First-principles data

Compound; Symmetry; Method; C44 [GPa]; Poisson's ratio from the Hill-averaged bulk and shear moduli; Longitudinal wave velocity of the polycrystalline aggregate [km s⁻¹]; Transverse sound velocity vt of the polycrystalline aggregate [km s⁻¹]; Elastic-constant Debye temperature TD [K]
HfSnC2; P3m1; PET-OMat-S (machine-learned potential); 50.71; 0.315; 5.095; 2.646; 348.4
TaNbVC2; R3m; PET-OMAD-S (machine-learned potential); 92.53; 0.291; 6.196; 3.365; 492.2